Relaxed structures from a DFT study of interstitial H near the interface of SiO2 on 4H-SiC(11-20)

They can include metastable forms and reference structures, such as a clean host or a free molecule. Learned potentials proposed many of the starting structures, and made any amorphous part.

A periodic cell (C80H5O57Si106, charge +1), relaxed in HSE06:
248
Lattice="10.6618 0 0 0 10.0772 0 0.455 0.5969 26.1351" pbc="T T T"
C 8.094 2.142 0.525
Si 2.795 0.164 0.643
C 2.806 2.089 0.598
C 6.409 9.549 0.647
Si 8.112 0.219 0.736
Si 4.552 5.211 0.741
C 4.543 7.096 0.681
C 10.032 7.234 0.731
Si 6.323 7.663 0.726
Si 1.008 2.652 0.777
Si 6.318 2.739 0.784
C 0.93 4.546 0.782
C 6.332 4.608 0.811
Si 9.922 5.362 0.798
C 1.074 9.531 0.773
Si 1.165 7.684 0.905
Si 0.125 0.185 2.244
Si 5.438 0.165 2.186
Si 3.681 2.681 2.198
Si 9.022 2.75 2.159
C 3.678 4.565 2.25
C 7.264 7.121 2.245
Si 9.042 7.784 2.244
C 3.669 9.631 2.207
C 9.012 9.674 2.235
C 0.11 2.07 2.266
C 5.45 2.054 2.257
C 9.021 4.639 2.272
Si 1.905 5.176 2.301
Si 7.245 5.24 2.33
Si 3.707 7.728 2.271
C 1.974 7.044 2.381
C 2.785 2.07 3.743
C 8.123 2.1 3.715
C 6.351 9.629 3.731
Si 2.793 0.178 3.762
Si 8.121 0.206 3.769
Si 1.006 2.691 3.804
Si 6.342 2.693 3.79
C 1.01 4.572 3.821
C 6.34 4.582 3.813
Si 4.569 5.212 3.795
Si 9.908 5.228 3.817
C 4.606 7.11 3.783
C 9.911 7.127 3.783
Si 1.03 7.731 3.836
Si 6.371 7.745 3.787
C 1.022 9.62 3.772
Si 0.127 0.176 5.317
Si 5.457 0.176 5.293
C 0.12 2.066 5.324
C 5.455 2.068 5.311
Si 3.677 2.692 5.299
Si 9.011 2.702 5.296
C 3.681 4.581 5.319
C 9.013 4.589 5.328
Si 1.909 5.212 5.346
Si 7.238 5.217 5.341
C 1.918 7.106 5.35
C 7.25 7.112 5.312
Si 3.693 7.732 5.318
Si 9.019 7.743 5.321
C 3.683 9.621 5.293
C 9.008 9.633 5.298
Si 2.792 0.173 6.84
Si 8.121 0.178 6.841
C 2.788 2.066 6.829
C 8.119 2.071 6.829
C 4.582 7.105 6.839
C 9.912 7.111 6.847
Si 6.355 7.733 6.845
C 1.016 9.621 6.848
C 6.347 9.621 6.825
Si 1.012 2.691 6.866
Si 6.343 2.692 6.853
C 1.018 4.579 6.87
C 6.348 4.58 6.86
Si 4.575 5.211 6.858
Si 9.907 5.215 6.863
Si 1.025 7.732 6.873
C 5.452 2.064 8.382
C 10.782 2.067 8.4
Si 3.676 2.687 8.373
Si 9.008 2.692 8.381
C 3.686 4.575 8.386
C 9.017 4.58 8.384
Si 1.912 5.209 8.405
Si 7.243 5.21 8.391
C 1.917 7.104 8.395
C 7.249 7.104 8.367
Si 3.691 7.727 8.374
Si 9.022 7.731 8.383
C 3.68 9.615 8.369
C 9.01 9.62 8.371
Si 5.455 10.248 8.37
Si 10.785 10.251 8.39
C 2.781 2.057 9.894
C 8.114 2.063 9.912
Si 1.009 2.688 9.947
Si 6.339 2.686 9.926
C 1.026 4.575 9.938
C 6.356 4.573 9.921
Si 4.582 5.203 9.923
Si 9.915 5.208 9.916
C 4.59 7.096 9.888
C 9.922 7.102 9.907
Si 1.029 7.729 9.929
Si 6.363 7.726 9.897
C 1.009 9.62 9.924
C 6.343 9.615 9.899
Si 2.785 10.242 9.91
Si 8.118 10.246 9.909
Si 3.664 2.676 11.425
C 9.033 4.574 11.444
Si 7.256 5.203 11.449
C 7.281 7.098 11.41
Si 3.7 7.709 11.415
Si 9.05 7.73 11.445
C 3.674 9.6 11.441
C 9.005 9.616 11.438
Si 5.438 10.248 11.432
C 5.438 2.062 11.46
C 10.769 2.076 11.503
Si 9 2.686 11.451
C 3.694 4.558 11.456
Si 1.929 5.206 11.474
C 1.928 7.099 11.453
Si 10.778 10.254 11.468
C 2.73 2.03 12.901
C 4.647 7.029 12.877
Si 6.381 7.732 12.909
C 8.081 2.038 12.976
Si 6.328 2.679 13.011
C 1.084 4.615 13.046
C 6.376 4.561 12.998
Si 4.597 5.153 13
Si 9.953 5.224 12.957
C 9.958 7.105 12.983
Si 1.074 7.737 13.006
C 0.995 9.613 12.999
C 6.303 9.622 12.953
Si 2.758 10.228 12.974
Si 8.083 10.218 12.97
Si 1.013 2.716 13.056
Si 3.568 2.589 14.42
Si 8.974 2.718 14.421
C 7.265 7.149 14.433
Si 3.854 7.68 14.371
C 5.354 2.035 14.529
C 9.037 4.598 14.459
Si 7.288 5.293 14.465
C 2.075 7.2 14.533
Si 9.023 7.689 14.502
C 3.707 9.521 14.462
C 8.986 9.545 14.453
Si 5.435 10.221 14.529
Si 10.697 10.201 14.506
C 10.719 2.024 14.584
C 3.73 4.49 14.601
Si 1.992 5.32 14.598
H 8.489 9.918 15.355
H 2.886 2.069 15.623
O 4.767 7.268 15.697
O 5.503 2.664 15.829
O 6.445 5.001 15.833
O 0.957 5.051 15.823
O 9.693 6.904 15.828
O 3.064 9.483 15.776
O 6.2 9.476 15.774
O 8.446 2.327 15.941
Si 10.01 5.297 15.898
Si 6.303 7.834 15.868
O 0.563 9.443 15.857
O 0.328 2.422 15.972
Si 5.022 4.244 15.979
Si 1.802 8.406 15.967
Si 9.674 2.787 16.919
O 9.596 4.403 17.204
O 7.031 7.495 17.259
O 1.74 7.643 17.386
O 4.49 4.486 17.48
O 9.648 2.02 18.31
Si 7.269 7.986 18.777
Si 4.675 4.145 19.03
Si 1.824 7.742 18.992
O 8.676 8.776 18.953
O 5.984 8.906 19.145
O 3.385 8.037 19.29
O 4.165 2.668 19.367
H 6.984 5.883 19.447
O 6.248 4.259 19.47
O 0.679 8.788 19.467
O 7.335 6.722 19.769
Si 9.38 2.015 19.89
O 3.876 5.201 19.923
O 1.553 6.392 19.86
Si 4.603 8.842 19.961
Si 9.854 9.095 20.019
O 4.008 10.312 20.012
O 7.845 2.358 20.244
O 1.83 1.853 20.267
O 9.755 0.566 20.439
Si 3.427 1.65 20.363
O 10.275 3.106 20.668
Si 6.968 3.583 20.762
Si 2.591 5.59 20.811
Si 1.078 2.874 21.28
O 1.835 4.29 21.372
O 4.943 8.231 21.419
O 9.601 8.308 21.404
O 7.843 4.677 21.587
O 5.859 3.175 21.832
O 3.682 1.874 21.943
O 3.185 6.408 22.087
Si 4.563 7.137 22.529
O 5.779 6.047 22.696
Si 5.005 2.191 22.767
O 1.002 2.268 22.796
Si 7.325 5.628 22.756
Si 8.988 8.316 22.875
O 8.257 6.88 23.03
O 5.875 0.879 23.051
O 7.953 9.517 23.195
O 8.012 2.058 23.949
O 4.41 7.887 23.945
Si 7.179 0.629 23.969
O 10.02 3.761 24.018
O 10.192 8.368 23.959
O 4.602 2.935 24.124
Si 0.867 3.128 24.149
O 2.235 4.003 24.333
O 7.576 4.774 24.273
Si 8.694 3.252 24.785
Si 3.631 3.68 25.159
Si 3.952 8.363 25.404
Si 10.309 9.024 25.418
O 6.475 10.493 25.433
O 7.471 7.476 25.537
O 3.865 9.999 25.501
O 9.134 10.147 25.53
O 0.725 2.497 25.637
O 4.296 5.116 25.559
Si 7.78 5.881 25.59
O 0.958 10.001 25.569
H 6.05 2.937 25.713
O 9.362 5.591 25.697
O 2.461 7.765 25.719
H 1.911 5.544 26.048

A periodic cell (C80H5O57Si106, net moment 1 μB), relaxed in HSE06:
248
Lattice="10.6618 0 0 0 10.0772 0 0.455 0.5969 26.1351" pbc="T T T"
C 2.824 2.043 0.617
Si 2.802 0.121 0.664
C 8.152 2.003 0.672
Si 4.572 5.155 0.742
C 4.559 7.048 0.693
Si 6.344 7.628 0.749
C 6.412 9.504 0.682
Si 8.129 0.133 0.812
Si 1.02 2.591 0.787
Si 6.384 2.697 0.764
C 0.908 4.489 0.777
C 6.346 4.569 0.803
Si 9.877 5.298 0.752
C 10.046 7.168 0.751
C 1.084 9.473 0.795
Si 1.174 7.625 0.915
Si 5.449 0.136 2.194
Si 3.706 2.64 2.203
Si 9.038 2.676 2.206
C 3.68 9.586 2.227
Si 0.137 0.126 2.264
C 0.133 2.011 2.29
C 5.473 2.023 2.257
C 3.679 4.521 2.256
C 9.024 4.576 2.268
Si 1.9 5.124 2.294
Si 7.25 5.186 2.314
C 7.276 7.07 2.275
Si 3.72 7.679 2.276
Si 9.057 7.713 2.266
C 9.036 9.589 2.292
C 1.986 6.992 2.395
C 6.361 9.588 3.748
Si 2.808 0.135 3.773
Si 8.134 0.154 3.796
C 2.805 2.026 3.758
C 8.138 2.049 3.763
Si 1.026 2.643 3.813
Si 6.356 2.651 3.792
C 1.02 4.523 3.828
C 6.35 4.539 3.818
Si 4.578 5.168 3.794
Si 9.915 5.173 3.809
C 4.617 7.067 3.796
C 9.928 7.068 3.806
Si 1.043 7.681 3.844
Si 6.384 7.701 3.797
C 1.039 9.571 3.794
Si 0.139 0.135 5.328
Si 5.469 0.139 5.3
C 0.134 2.026 5.341
C 5.467 2.03 5.324
Si 3.691 2.654 5.304
Si 9.022 2.66 5.316
C 3.692 4.543 5.328
C 9.022 4.547 5.336
Si 1.919 5.171 5.346
Si 7.247 5.177 5.339
C 7.261 7.073 5.33
Si 3.705 7.694 5.323
Si 9.032 7.698 5.331
C 3.696 9.582 5.31
C 9.022 9.589 5.325
C 1.931 7.065 5.363
C 2.799 2.034 6.842
C 6.357 9.589 6.84
Si 2.803 10.218 6.846
C 8.13 2.038 6.853
Si 1.023 2.658 6.872
Si 6.354 2.659 6.859
C 1.028 4.546 6.877
C 6.359 4.548 6.868
Si 4.585 5.179 6.86
Si 9.917 5.181 6.864
C 4.594 7.073 6.851
C 9.924 7.076 6.862
Si 1.036 7.699 6.879
Si 6.366 7.7 6.852
C 1.028 9.587 6.863
Si 8.133 10.221 6.854
C 5.461 2.039 8.393
C 10.791 2.041 8.412
Si 3.685 2.662 8.378
Si 9.017 2.666 8.391
C 3.696 4.55 8.394
C 9.027 4.554 8.392
Si 1.922 5.183 8.407
Si 7.253 5.185 8.394
C 1.928 7.078 8.405
C 7.26 7.079 8.38
Si 3.702 7.701 8.378
Si 9.032 7.705 8.389
C 3.69 9.589 8.381
C 9.021 9.593 8.387
Si 5.464 10.223 8.376
Si 10.795 10.225 8.396
C 2.789 2.038 9.903
C 8.122 2.045 9.924
Si 6.347 2.668 9.932
C 1.035 4.556 9.944
C 6.365 4.555 9.929
Si 4.591 5.184 9.926
Si 9.924 5.189 9.918
C 4.599 7.077 9.897
C 9.932 7.083 9.917
Si 1.039 7.709 9.931
Si 6.373 7.708 9.903
C 1.018 9.601 9.933
C 6.351 9.597 9.909
Si 2.794 10.223 9.914
Si 8.126 10.227 9.916
Si 1.017 2.669 9.952
Si 3.67 2.665 11.43
C 9.04 4.562 11.448
C 7.29 7.087 11.42
Si 3.709 7.697 11.419
Si 9.058 7.719 11.448
C 3.681 9.588 11.447
C 9.011 9.605 11.447
Si 5.444 10.237 11.436
C 5.445 2.051 11.47
C 10.775 2.064 11.511
Si 9.006 2.675 11.456
C 3.702 4.546 11.461
Si 1.937 5.194 11.475
Si 7.264 5.192 11.452
C 1.937 7.087 11.456
Si 10.784 10.242 11.47
C 2.735 2.025 12.908
C 4.656 7.023 12.883
Si 6.389 7.728 12.915
C 8.084 2.034 12.983
Si 6.332 2.677 13.018
C 1.09 4.609 13.047
C 6.383 4.558 13.003
Si 4.604 5.147 13.002
Si 9.96 5.219 12.957
C 9.966 7.1 12.986
Si 1.082 7.732 13.003
C 1.001 9.608 13.001
C 6.308 9.619 12.959
Si 2.764 10.223 12.976
Si 8.087 10.214 12.974
Si 1.018 2.711 13.06
Si 3.571 2.592 14.427
Si 8.977 2.722 14.424
C 7.272 7.154 14.444
Si 3.864 7.679 14.375
C 5.356 2.042 14.538
C 9.043 4.602 14.458
Si 7.295 5.296 14.469
C 2.085 7.199 14.524
Si 9.029 7.691 14.5
C 3.712 9.52 14.462
C 8.991 9.546 14.453
Si 5.436 10.229 14.529
Si 10.7 10.206 14.502
C 10.721 2.027 14.588
C 3.735 4.492 14.6
Si 2 5.32 14.595
H 8.498 9.918 15.358
H 2.887 2.075 15.629
O 4.779 7.278 15.702
O 5.497 2.674 15.84
O 6.453 5.003 15.835
O 0.964 5.053 15.817
O 9.704 6.914 15.824
O 0.567 9.452 15.85
O 3.065 9.478 15.774
O 6.203 9.494 15.774
O 8.445 2.34 15.942
Si 10.019 5.309 15.893
Si 6.312 7.854 15.88
O 0.323 2.427 15.977
Si 5.023 4.26 15.987
Si 1.797 8.404 15.951
Si 9.669 2.809 16.922
O 9.595 4.427 17.195
O 1.695 7.618 17.347
O 7.041 7.563 17.275
O 4.479 4.555 17.467
O 9.633 2.081 18.326
Si 7.271 8.036 18.807
Si 1.741 7.819 18.947
Si 4.626 4.308 19.045
O 8.614 8.925 19.006
O 3.299 8.114 19.237
O 5.925 8.839 19.215
O 0.634 8.937 19.323
O 4.086 2.866 19.424
O 6.186 4.395 19.501
H 7.033 5.938 19.484
O 3.952 10.48 19.599
O 7.508 6.744 19.72
O 3.797 5.408 19.849
O 1.432 6.498 19.842
Si 9.351 2.147 19.908
Si 4.473 9 19.879
Si 9.858 9.243 20.003
O 7.817 2.506 20.227
Si 3.403 1.714 20.292
O 1.806 1.938 20.264
O 9.734 0.702 20.456
O 10.269 3.233 20.663
Si 6.901 3.69 20.794
Si 2.514 5.726 20.776
Si 1.071 2.97 21.274
O 1.854 4.377 21.346
O 9.802 8.468 21.403
O 4.568 8.678 21.456
O 7.724 4.788 21.621
O 5.776 3.187 21.805
O 3.749 1.675 21.868
O 3.06 6.601 22.027
O 5.701 6.432 22.169
Si 4.425 7.391 22.414
Si 7.161 5.922 22.618
Si 5.011 2.133 22.743
O 1.027 2.33 22.769
O 8.28 7.027 22.779
Si 9.08 8.393 22.828
O 5.959 0.897 23.072
O 8.036 9.564 23.173
O 4.414 7.883 23.946
Si 7.244 0.614 24.009
O 8.15 1.959 24.042
O 10.227 8.337 23.972
O 4.538 2.849 24.095
O 10.045 3.72 24.13
O 7.014 5.344 24.127
Si 0.879 3.107 24.175
O 2.239 3.992 24.363
Si 8.744 3.158 24.967
Si 3.637 3.63 25.164
Si 3.97 8.326 25.421
Si 10.315 8.957 25.446
Si 7.692 5.872 25.494
O 3.875 9.961 25.525
O 6.502 10.422 25.453
O 0.796 2.4 25.639
O 4.301 5.058 25.573
O 9.3 5.611 25.641
O 7.523 7.514 25.588
O 0.974 9.928 25.593
O 9.147 10.068 25.603
H 6.111 2.846 25.708
O 2.484 7.712 25.736
H 1.901 5.477 26.046

A periodic cell (C80H5O57Si106, charge -1), relaxed in HSE06:
248
Lattice="10.6618 0 0 0 10.0772 0 0.455 0.5969 26.1351" pbc="T T T"
C 2.832 2.071 0.609
C 8.115 2.103 0.555
C 6.418 9.513 0.642
Si 2.804 0.149 0.651
Si 4.583 5.183 0.737
C 4.549 7.071 0.682
Si 6.343 7.616 0.696
Si 8.119 0.203 0.752
Si 1.032 2.633 0.788
Si 6.342 2.724 0.782
C 0.941 4.529 0.802
C 6.351 4.595 0.823
Si 9.928 5.351 0.805
C 10.054 7.219 0.785
C 1.084 9.514 0.792
Si 1.172 7.671 0.938
Si 5.453 0.146 2.178
Si 3.704 2.664 2.199
Si 9.024 2.725 2.154
C 3.68 9.613 2.219
Si 0.127 0.172 2.25
C 5.467 2.035 2.271
C 0.122 2.054 2.28
C 3.692 4.548 2.257
C 9.031 4.616 2.285
Si 1.919 5.159 2.306
Si 7.254 5.221 2.317
C 7.273 7.104 2.25
Si 3.724 7.708 2.269
Si 9.047 7.768 2.263
C 9.018 9.654 2.262
C 1.991 7.027 2.408
C 8.134 2.086 3.734
C 6.358 9.615 3.74
Si 2.802 0.165 3.762
Si 8.127 0.194 3.778
C 2.795 2.057 3.75
Si 1.014 2.678 3.807
Si 6.352 2.68 3.791
C 1.02 4.559 3.832
C 6.352 4.57 3.821
Si 4.582 5.197 3.792
Si 9.914 5.211 3.818
C 4.617 7.097 3.791
C 9.919 7.111 3.805
Si 1.038 7.718 3.846
Si 6.382 7.73 3.781
C 1.03 9.608 3.784
Si 0.132 0.168 5.32
Si 5.463 0.167 5.29
C 0.126 2.058 5.334
C 5.461 2.059 5.32
Si 3.684 2.682 5.298
Si 9.016 2.692 5.3
C 3.689 4.572 5.324
C 9.02 4.579 5.339
Si 1.916 5.202 5.348
Si 7.245 5.207 5.34
C 7.257 7.103 5.319
Si 3.701 7.723 5.317
Si 9.026 7.733 5.329
C 3.689 9.612 5.301
C 9.014 9.624 5.313
C 1.926 7.097 5.364
Si 2.796 0.168 6.84
Si 8.125 0.173 6.846
C 2.791 2.062 6.833
C 8.122 2.067 6.839
C 4.587 7.1 6.845
Si 6.36 7.728 6.845
C 6.35 9.616 6.831
Si 1.015 2.686 6.868
Si 6.346 2.687 6.855
C 1.022 4.575 6.876
C 6.353 4.576 6.865
Si 4.579 5.206 6.857
Si 9.911 5.21 6.866
C 9.917 7.106 6.86
Si 1.029 7.728 6.879
C 1.019 9.616 6.856
C 5.453 2.065 8.386
C 10.782 2.067 8.404
Si 3.676 2.687 8.373
Si 9.008 2.691 8.385
C 3.687 4.575 8.387
C 9.019 4.579 8.39
Si 1.914 5.208 8.407
Si 7.245 5.21 8.393
C 1.92 7.104 8.402
C 7.251 7.104 8.372
Si 3.694 7.726 8.376
Si 9.024 7.731 8.388
C 3.681 9.615 8.373
C 9.011 9.62 8.379
Si 5.455 10.248 8.37
Si 10.786 10.25 8.392
C 2.779 2.06 9.893
C 8.111 2.068 9.917
Si 1.006 2.691 9.949
Si 6.337 2.691 9.929
C 1.025 4.579 9.939
C 6.356 4.578 9.922
Si 4.582 5.207 9.922
Si 9.914 5.212 9.921
C 4.59 7.1 9.891
C 9.922 7.106 9.913
Si 1.029 7.732 9.933
Si 6.363 7.73 9.9
C 1.007 9.624 9.927
C 6.34 9.62 9.9
Si 2.783 10.245 9.912
Si 8.116 10.25 9.914
Si 3.659 2.685 11.424
C 3.691 4.566 11.45
C 9.029 4.582 11.445
C 7.278 7.108 11.411
Si 3.699 7.717 11.42
C 3.669 9.608 11.441
C 8.998 9.625 11.443
Si 5.433 10.257 11.433
C 5.434 2.071 11.461
C 10.762 2.083 11.503
Si 8.994 2.694 11.458
Si 1.926 5.214 11.474
Si 7.253 5.214 11.451
C 1.927 7.107 11.454
Si 9.047 7.737 11.451
Si 10.771 10.26 11.469
C 2.72 2.04 12.893
C 4.644 7.043 12.879
Si 6.379 7.745 12.92
C 6.293 9.636 12.949
C 8.075 2.051 12.983
Si 6.322 2.697 13.016
C 1.075 4.625 13.038
C 6.373 4.577 12.993
Si 4.594 5.168 12.993
Si 9.945 5.236 12.962
C 9.954 7.117 12.983
Si 1.07 7.746 13.009
C 0.986 9.622 12.995
Si 2.748 10.237 12.975
Si 8.072 10.229 12.977
Si 1.005 2.727 13.056
Si 3.558 2.608 14.411
Si 8.968 2.735 14.434
C 7.257 7.171 14.435
Si 3.861 7.695 14.386
C 5.339 2.056 14.522
C 9.028 4.612 14.46
Si 7.279 5.32 14.471
C 2.076 7.21 14.527
Si 9.011 7.7 14.511
C 3.689 9.535 14.461
C 8.978 9.558 14.452
Si 5.418 10.241 14.526
Si 10.687 10.214 14.504
C 10.714 2.037 14.583
C 3.719 4.506 14.57
Si 1.99 5.334 14.589
H 8.482 9.922 15.36
H 2.867 2.09 15.607
O 4.781 7.299 15.696
O 5.459 2.683 15.827
O 0.957 5.047 15.806
O 6.431 4.995 15.819
O 9.719 6.914 15.805
O 0.558 9.457 15.845
O 3.048 9.483 15.775
O 6.187 9.523 15.757
Si 10.011 5.309 15.899
Si 6.326 7.879 15.929
O 8.451 2.341 15.953
O 0.328 2.425 15.969
Si 4.993 4.276 15.966
Si 1.783 8.403 15.972
Si 9.682 2.795 16.937
O 9.608 4.413 17.198
O 7.129 7.585 17.228
O 4.375 4.572 17.407
O 1.663 7.612 17.362
O 9.69 2.043 18.327
H 7.325 6.155 18.933
Si 4.52 4.207 18.966
Si 7.208 7.618 18.978
Si 1.66 7.749 18.983
O 5.753 8.46 19.012
O 8.63 8.501 18.987
O 3.806 2.801 19.22
O 3.151 8.168 19.33
O 6.059 4.122 19.383
O 0.539 8.812 19.401
O 4.195 10.431 19.703
O 1.414 6.369 19.822
Si 9.328 2 19.902
O 3.8 5.329 19.854
Si 4.49 8.858 19.875
Si 9.72 9.014 20.032
Si 3.437 1.63 20.247
O 7.846 2.513 20.199
O 9.5 0.497 20.377
O 1.82 1.648 20.36
O 10.298 2.976 20.738
Si 6.926 3.731 20.683
O 7.203 7.57 20.746
Si 2.494 5.597 20.763
Si 1.118 2.767 21.304
O 1.857 4.206 21.276
O 7.727 4.997 21.25
O 9.758 8.33 21.501
O 4.577 8.499 21.452
O 3.842 1.873 21.789
Si 7.183 6.416 21.813
O 5.982 3.27 21.894
O 3.027 6.446 22.045
O 5.669 6.254 22.418
Si 4.391 7.25 22.442
Si 5.096 2.227 22.71
O 1.095 2.231 22.844
Si 9.005 8.266 22.91
O 5.938 0.906 23.038
O 8.197 6.86 23.026
O 7.998 9.49 23.234
O 4.311 7.856 23.941
Si 7.222 0.611 23.967
O 8.122 1.966 23.987
O 10.187 8.272 24.033
O 4.562 2.882 24.081
O 10.065 3.722 24.064
Si 0.889 3.1 24.181
O 2.239 4.007 24.373
O 7.618 4.506 24.484
Si 8.675 3.26 24.779
Si 3.655 3.652 25.144
Si 3.939 8.335 25.409
O 6.488 10.459 25.43
Si 7.794 5.787 25.499
O 7.462 7.408 25.527
Si 10.32 8.975 25.455
O 3.864 9.972 25.52
O 4.323 5.08 25.565
O 0.978 9.953 25.589
O 9.162 10.098 25.583
O 0.779 2.443 25.665
O 9.401 5.639 25.697
H 6.025 2.869 25.761
O 2.458 7.733 25.763
H 1.92 5.519 26.064

A periodic cell (C80H5O57Si106, charge -1), relaxed in HSE06:
248
Lattice="10.6618 0 0 0 10.0772 0 0.455 0.5969 26.1351" pbc="T T T"
C 8.141 2.132 0.547
Si 2.835 0.19 0.646
C 2.861 2.111 0.611
Si 6.382 2.829 0.726
C 6.421 4.696 0.691
Si 4.657 5.224 0.683
C 4.586 7.122 0.656
Si 6.389 7.678 0.729
C 6.435 9.568 0.682
Si 8.135 0.251 0.766
Si 1.066 2.682 0.811
C 0.977 4.574 0.803
Si 9.952 5.387 0.768
C 10.086 7.262 0.794
C 1.118 9.557 0.801
Si 1.203 7.71 0.936
Si 9.048 2.77 2.133
Si 5.483 0.214 2.18
C 5.508 2.104 2.245
Si 3.746 2.719 2.186
C 3.735 4.6 2.225
Si 7.276 5.268 2.228
C 3.713 9.66 2.213
Si 0.156 0.215 2.253
C 0.148 2.098 2.291
C 9.057 4.66 2.255
Si 1.96 5.203 2.292
C 7.304 7.153 2.277
Si 3.76 7.751 2.25
Si 9.073 7.808 2.265
C 9.049 9.696 2.268
C 2.027 7.072 2.405
C 2.827 2.102 3.743
C 8.163 2.13 3.727
C 6.384 9.663 3.745
Si 2.831 0.209 3.752
Si 8.154 0.239 3.775
Si 1.044 2.722 3.804
Si 6.382 2.734 3.767
C 1.05 4.602 3.823
C 6.388 4.619 3.782
Si 4.619 5.239 3.763
Si 9.938 5.25 3.792
C 4.646 7.14 3.784
C 9.95 7.151 3.807
Si 1.068 7.757 3.839
Si 6.411 7.774 3.784
C 1.059 9.648 3.787
Si 0.158 0.206 5.315
Si 5.49 0.211 5.284
C 0.153 2.097 5.335
C 5.49 2.103 5.31
Si 3.713 2.724 5.285
Si 9.041 2.732 5.287
C 3.718 4.614 5.309
C 9.046 4.618 5.325
Si 1.943 5.241 5.335
Si 7.27 5.247 5.309
C 7.283 7.144 5.326
Si 3.728 7.762 5.304
Si 9.051 7.77 5.323
C 3.716 9.652 5.298
C 9.041 9.662 5.315
C 1.952 7.136 5.363
Si 2.82 0.204 6.831
Si 8.148 0.209 6.84
C 2.817 2.098 6.829
C 8.147 2.103 6.837
Si 6.37 2.724 6.842
Si 4.604 5.242 6.841
C 4.61 7.136 6.842
Si 6.383 7.764 6.84
C 6.373 9.653 6.833
Si 1.039 2.722 6.861
C 1.046 4.61 6.871
C 6.378 4.612 6.851
Si 9.934 5.245 6.852
C 9.94 7.141 6.861
Si 1.052 7.762 6.871
C 1.043 9.651 6.857
Si 0.145 0.205 8.386
Si 5.477 0.203 8.365
C 5.475 2.097 8.384
C 10.804 2.098 8.405
Si 3.698 2.719 8.364
Si 9.029 2.723 8.378
C 3.709 4.607 8.381
C 9.04 4.611 8.386
Si 1.935 5.239 8.397
Si 7.265 5.241 8.379
C 1.94 7.135 8.402
C 7.271 7.136 8.375
Si 3.714 7.757 8.366
Si 9.044 7.762 8.383
C 3.702 9.646 8.373
C 9.031 9.651 8.381
C 2.799 2.088 9.894
C 8.132 2.095 9.92
Si 1.025 2.719 9.945
Si 6.356 2.717 9.923
C 1.043 4.606 9.938
C 6.374 4.605 9.918
Si 4.599 5.234 9.913
Si 9.931 5.238 9.914
C 4.606 7.128 9.889
C 9.938 7.133 9.917
Si 1.046 7.759 9.926
Si 6.38 7.758 9.895
C 6.358 9.648 9.905
C 1.025 9.652 9.928
Si 2.802 10.273 9.905
Si 8.134 10.277 9.909
Si 3.676 2.708 11.421
C 3.706 4.589 11.45
C 9.044 4.605 11.447
Si 7.267 5.234 11.444
C 7.291 7.13 11.415
Si 3.711 7.741 11.409
Si 9.06 7.76 11.447
C 3.684 9.632 11.444
C 9.014 9.648 11.445
Si 5.449 10.281 11.432
C 5.453 2.094 11.466
C 10.78 2.107 11.509
Si 9.01 2.717 11.459
Si 1.94 5.236 11.469
C 1.939 7.13 11.455
Si 10.788 10.285 11.464
C 2.738 2.061 12.899
C 4.653 7.062 12.874
Si 6.387 7.765 12.91
C 8.092 2.069 12.996
Si 6.337 2.712 13.02
C 1.088 4.644 13.041
C 6.384 4.594 12.994
Si 4.604 5.185 12.99
Si 9.957 5.25 12.962
C 9.962 7.132 12.99
Si 1.077 7.766 13.001
C 0.999 9.643 12.997
C 6.305 9.656 12.96
Si 8.087 10.249 12.974
Si 2.762 10.259 12.974
Si 1.02 2.746 13.06
Si 3.572 2.626 14.418
C 7.267 7.178 14.437
Si 3.846 7.71 14.361
C 5.356 2.073 14.542
Si 8.983 2.745 14.455
C 9.037 4.623 14.469
Si 7.29 5.321 14.465
C 2.071 7.228 14.525
Si 9.025 7.713 14.508
C 3.701 9.55 14.47
C 8.989 9.572 14.454
Si 10.698 10.236 14.497
Si 5.432 10.254 14.537
C 10.729 2.056 14.599
C 3.73 4.526 14.579
Si 1.994 5.348 14.587
H 8.496 9.947 15.357
H 2.882 2.111 15.617
O 4.754 7.29 15.681
O 5.477 2.711 15.844
O 6.438 5.026 15.823
O 0.96 5.07 15.809
O 9.69 6.921 15.832
O 0.559 9.483 15.845
O 3.056 9.491 15.785
O 6.196 9.496 15.773
Si 10.014 5.313 15.909
Si 6.287 7.853 15.866
O 8.476 2.344 15.982
O 0.348 2.427 15.995
Si 4.999 4.302 15.981
Si 1.778 8.424 15.963
Si 9.708 2.788 16.975
O 9.624 4.414 17.216
O 6.971 7.5 17.264
O 4.404 4.631 17.429
O 1.603 7.641 17.353
O 9.718 2.039 18.378
Si 6.926 7.894 18.825
Si 4.468 4.188 18.978
Si 1.593 7.68 18.972
O 5.727 8.956 19.04
O 3.638 2.829 19.13
O 8.391 8.433 19.243
O 3.121 8.063 19.3
O 5.981 3.933 19.418
O 0.389 8.633 19.466
O 3.812 10.443 19.598
O 1.373 6.267 19.737
O 6.465 6.612 19.67
Si 4.329 8.967 19.847
O 3.769 5.272 19.928
Si 9.32 1.932 19.951
Si 3.295 1.712 20.222
O 7.815 2.406 20.194
Si 9.624 8.901 20.197
O 1.699 1.723 20.408
O 9.496 10.49 20.416
Si 6.912 3.63 20.701
Si 2.429 5.586 20.772
O 10.188 2.939 20.859
O 7.668 4.983 21.169
Si 6.826 6.368 21.254
Si 1.026 2.8 21.403
O 1.757 4.243 21.351
O 4.541 8.569 21.395
H 7.425 7.639 21.568
O 9.562 8.147 21.617
O 3.893 1.898 21.699
O 6.049 3.227 21.977
O 2.883 6.569 21.989
O 5.487 6.246 22.17
Si 4.281 7.31 22.389
Si 5.095 2.19 22.726
O 1.133 2.21 22.905
O 5.916 0.857 23.061
Si 8.928 8.098 23.129
O 7.913 9.364 23.308
O 8.279 6.669 23.531
O 4.307 7.877 23.897
Si 7.211 0.565 24.004
O 8.133 1.906 23.979
O 10.075 3.672 24.04
O 10.251 8.359 24.044
O 4.508 2.854 24.061
Si 0.903 3.108 24.228
O 2.242 4.036 24.382
O 7.653 4.449 24.462
Si 8.676 3.229 24.765
Si 3.669 3.682 25.146
Si 7.971 5.985 25.102
Si 3.967 8.375 25.393
O 4.344 5.112 25.529
Si 10.345 9.032 25.483
O 3.872 10.013 25.495
O 6.48 10.482 25.469
O 9.507 5.67 25.62
O 7.606 7.581 25.612
O 1.004 10.008 25.604
O 9.178 10.144 25.598
O 0.799 2.476 25.71
H 6.042 2.899 25.75
O 2.486 7.776 25.753
H 1.963 5.551 26.063
